DFT results

| Crystal | Symmetry | Method | Result |
|---|---|---|---|
| DyInRh | P-62m, #189 | DFT (r2SCAN) | interband part of Im ε(ω) at a photon energy of 3 eV 15; interband part of Im ε(ω) at a photon energy of 5 eV 7.4 |
| Au6Zn12Sn | R-3m | DFT (r2SCAN) | interband part of Im ε(ω) at a photon energy of 0.5 eV 133; interband part of Im ε(ω) at a photon energy of 0.75 eV 97; interband part of Im ε(ω) at a photon energy of 1 eV 68; interband part of Im ε(ω) at a photon energy of 1.25 eV 51; interband part of Im ε(ω) at a photon energy of 1.5 eV 37; interband part of Im ε(ω) at a photon energy of 2 eV 23 |
| Ag3AlCa4 | Pmm2, #25 | DFT (r2SCAN) | interband part of Im ε(ω) at a photon energy of 0.5 eV 88; interband part of Im ε(ω) at a photon energy of 0.75 eV 45; interband part of Im ε(ω) at a photon energy of 1 eV 25; interband part of Im ε(ω) at a photon energy of 1.25 eV 17; interband part of Im ε(ω) at a photon energy of 1.5 eV 17; interband part of Im ε(ω) at a photon energy of 2 eV 9.1 |
| Ba3Bi4 | Cmcm, #63 | r²SCAN+rVV10 | interband part of Im ε(ω) at a photon energy of 3 eV 11; interband part of Im ε(ω) at a photon energy of 5 eV 6.3 |
| NbPbS2 | P63/mmc, #194 | DFT (r2SCAN) | interband part of Im ε(ω) at a photon energy of 3 eV 11; interband part of Im ε(ω) at a photon energy of 5 eV 13 |
| Ir2La2Sn | C2/c, #15 | DFT (r2SCAN) | interband part of Im ε(ω) at a photon energy of 3 eV 17; interband part of Im ε(ω) at a photon energy of 5 eV 8.9 |
| MgRhV | I4/mmm, #139 | DFT (r2SCAN) | interband part of Im ε(ω) at a photon energy of 3 eV 20; interband part of Im ε(ω) at a photon energy of 5 eV 7.6 |
| Au4IrLa8Rh3 | R-3m, #166 | DFT (r2SCAN) | interband part of Im ε(ω) at a photon energy of 0.5 eV 51; interband part of Im ε(ω) at a photon energy of 0.75 eV 19; interband part of Im ε(ω) at a photon energy of 1 eV 18; interband part of Im ε(ω) at a photon energy of 1.25 eV 25; interband part of Im ε(ω) at a photon energy of 1.5 eV 29; interband part of Im ε(ω) at a photon energy of 2 eV 18 |
| NiSn6Sr2 | P-3m1, #164 | DFT (r2SCAN) | interband part of Im ε(ω) at a photon energy of 3 eV 14; interband part of Im ε(ω) at a photon energy of 5 eV 5.6 |
| BaNiGe3 | I4mm | DFT (r2SCAN) | interband part of Im ε(ω) at a photon energy of 0.5 eV 43; interband part of Im ε(ω) at a photon energy of 0.75 eV 38; interband part of Im ε(ω) at a photon energy of 1 eV 28; interband part of Im ε(ω) at a photon energy of 1.25 eV 17; interband part of Im ε(ω) at a photon energy of 1.5 eV 17; interband part of Im ε(ω) at a photon energy of 2 eV 21 |
| PdPt | I41/amd, #141 | DFT (r2SCAN) | interband part of Im ε(ω) at a photon energy of 0.5 eV 183; interband part of Im ε(ω) at a photon energy of 0.75 eV 78; interband part of Im ε(ω) at a photon energy of 1 eV 49; interband part of Im ε(ω) at a photon energy of 1.25 eV 38; interband part of Im ε(ω) at a photon energy of 1.5 eV 31; interband part of Im ε(ω) at a photon energy of 2 eV 20 |
| AgSn4 | P4/nbm, #125 | DFT (r2SCAN) | interband part of Im ε(ω) at a photon energy of 0.5 eV 134; interband part of Im ε(ω) at a photon energy of 0.75 eV 89; interband part of Im ε(ω) at a photon energy of 1 eV 55; interband part of Im ε(ω) at a photon energy of 1.25 eV 48; interband part of Im ε(ω) at a photon energy of 1.5 eV 39; interband part of Im ε(ω) at a photon energy of 2 eV 23 |
| Ag6Ca12Ga | Im-3, #204 | DFT (r2SCAN) | interband part of Im ε(ω) at a photon energy of 0.5 eV 112; interband part of Im ε(ω) at a photon energy of 0.75 eV 59; interband part of Im ε(ω) at a photon energy of 1 eV 26; interband part of Im ε(ω) at a photon energy of 1.25 eV 16; interband part of Im ε(ω) at a photon energy of 1.5 eV 16; interband part of Im ε(ω) at a photon energy of 2 eV 11 |
| AlLa2Pd2 | C2/c, #15 | DFT (r2SCAN) | interband part of Im ε(ω) at a photon energy of 3 eV 8.6; interband part of Im ε(ω) at a photon energy of 5 eV 7.6 |
| GaIr4Sc2Si3 | P-4m2, #115 | DFT (r2SCAN) | interband part of Im ε(ω) at a photon energy of 0.5 eV 52; interband part of Im ε(ω) at a photon energy of 0.75 eV 36; interband part of Im ε(ω) at a photon energy of 1 eV 33; interband part of Im ε(ω) at a photon energy of 1.25 eV 23; interband part of Im ε(ω) at a photon energy of 1.5 eV 23; interband part of Im ε(ω) at a photon energy of 2 eV 15 |
| HfIn3Mg2 | Cmmm, #65 | DFT (r2SCAN) | interband part of Im ε(ω) at a photon energy of 0.5 eV 32; interband part of Im ε(ω) at a photon energy of 0.75 eV 27; interband part of Im ε(ω) at a photon energy of 1 eV 28; interband part of Im ε(ω) at a photon energy of 1.25 eV 42; interband part of Im ε(ω) at a photon energy of 1.5 eV 38; interband part of Im ε(ω) at a photon energy of 2 eV 31 |